First-principles data

Ru5Au (P4/mmm, no. 123) was studied in DFT-r2SCAN, where its atomic volume equals 14 A^3/atom.
Be2Cd3SSe4 (I-4m2, no. 119) (under biaxial strain of +1.5% in the (001) plane) was studied in DFT-HSE06, where its lattice parameter a equals 3.997 Å, its c lattice constant equals 29.16 Å, its ρ_calc equals 5.012 g cm⁻³, its mean NN distance equals 2.448 Å, its shortest bond length from Se to its first coordination sphere equals 2.304 Å and its longest Se–X distance (X = first-shell neighbor) equals 2.622 Å.
Within DFT-r2SCAN, WPO4F (C2/c, no. 15) (under biaxial strain of -1% in the (001) plane) is found to have a longest W–X distance (X = first-shell neighbor) of 2.005 Å and an out-of-plane strain normal to (001) of 0.601 %.
Within PET-OMAD-S (machine-learned potential), RuPt3 (P4/nmm) is found to have an atomic volume of 15 A^3/atom.